First-principles data

- orthorhombic B3Sb2As (Imm2): DFT (PBEsol) (remark: doubtful) ⟨ε∞⟩ 11.07, long-wavelength index of refraction (isotropic average) 3.327